Crystal  Space group  System  Method  Remark  Effective mass of electrons [m0]
Be8CoIrAl2  P-4m2  +1% uniaxial strain along [100], other dimensions held  r²SCAN  doubtful  0.37
spinel Li2MoO4  -  -  AM05  -  2.24
C8H5ClN4  P-1, triclinic  +0.5% biaxial strain in the (001) plane  r²SCAN+D3(BJ)  -  3.71
RuFeP4  P2/m, monoclinic  -  r²SCAN  -  1.15
GeCl3F3Si  C2/m, monoclinic  at 1 GPa  DFT-LDA  -  0.95
C6HF2N3O6  C2, monoclinic  -  r²SCAN+D3(BJ)  -  4.44
AgGaS2  P3m1  -  SCAN+rVV10  doubtful: the cells may differ in a second way, such as a distortion that only some of them made, so their differences needn't come from the stated change  0.32
BaYBS4  C2/m  on the lattice of BaBiBS4  GGA-PBEsol  -  0.64